{"formula": "PdFeLa₂O₆", "sg": "R3̄", "case": "(112̄0) slab, 5.6-Å-thick slab", "xc": "HSE06", "remark": "not the ground state", "CBM depth below vacuum [eV]": 4.92}